Calculated properties

With optB88-vdW, we obtain for CaCuAl$_{4}$Ge$_{2}$ in No. 166 (remark: doubtful: it includes the strain energy of another functional's geometry) a ΔE$_{f}$ of -0.38 eV per atom.
Calculations on ZnAl4Si in I41/amd with mBEEF (remark: doubtful: it includes the strain energy of another functional's geometry) yield a ΔE$_{f}$ of 0.14 eV per atom.